Computed values

## GaAuZr (space group Pnma), (110) face, 3.4 Å film
HSE06 results
density of states within about 0.2 eV of the Fermi energy: 0.472 states/eV per atom

## GeTiSe3 (space group R-3), sheet, 1 layer
r2SCAN results
density of states within about 0.2 eV of the Fermi energy: 0.637 states/eV per atom
spin polarization near E_F: 61.91 %
maximum local spin moment: 0.619 Bohr magnetons

## Cu3Sn (space group P63/mmc), (11-20) surface, 5.5 Å film
r2SCAN+SOC results
density of states within about 0.2 eV of the Fermi energy: 0.339 states/eV per atom

## TaTi2C2N (space group P-3m1), (10-10) face, 10.6 Å film
PBEsol results
density of states within about 0.2 eV of the Fermi energy: 0.387 states/eV per atom

## Al4Ba3 (space group Immm)
HSE06 results
density of states within about 0.2 eV of the Fermi energy: 0.772 states/eV per atom

## VS (space group P-6m2), (11-20) surface, 7.8 Å film
r2SCAN results
remark: doubtful
density of states within about 0.2 eV of the Fermi energy: 0.392 states/eV per atom
spin polarization near E_F: 5.55 %
maximum local spin moment: 2.063 Bohr magnetons

## In4AgRh5 (space group P4/mmm), (101) face, 12.5 Å film
r2SCAN+D3(BJ)-ATM results
density of states within about 0.2 eV of the Fermi energy: 0.491 states/eV per atom

## Al3PdRh2Hf3 (space group P-62m)
r2SCAN+SOC results
density of states within about 0.2 eV of the Fermi energy: 0.430 states/eV per atom

## Y3Pd2Sn3 (space group P-62m), (10-10) surface, 19.6 Å film
vdW-DF2 results
remark: doubtful
density of states within about 0.2 eV of the Fermi energy: 0.617 states/eV per atom

## Hf2N (dihafnium nitride) (space group Pnnm)
optB88-vdW results
density of states within about 0.2 eV of the Fermi energy: 0.444 states/eV per atom

## Co2Y3, (0001) film, about 12 Å thick, with La for the outermost Y
r2SCAN results
density of states within about 0.2 eV of the Fermi energy: 0.549 states/eV per atom

## AgAuTiMg (space group F-43m), (110) face, 11.4 Å film
PBEsol results
density of states within about 0.2 eV of the Fermi energy: 0.700 states/eV per atom

## MoTa3 (space group I4/mmm), (100) face, 11.5 Å film
PBEsol results
density of states within about 0.2 eV of the Fermi energy: 1.085 states/eV per atom

## Ti4Al (space group Imma), (100) surface, 8.8 Å film
rev-vdW-DF2 results
density of states within about 0.2 eV of the Fermi energy: 1.658 states/eV per atom

## Fe3As (space group P63/mmc)
LDA+SOC results
density of states within about 0.2 eV of the Fermi energy: 0.989 states/eV per atom
maximum local spin moment: 2.300 Bohr magnetons
largest magnitude of the atomic orbital moment μ_L: 0.058 Bohr magnetons

## V4Pd (space group Fmmm)
r2SCAN results
density of states within about 0.2 eV of the Fermi energy: 1.181 states/eV per atom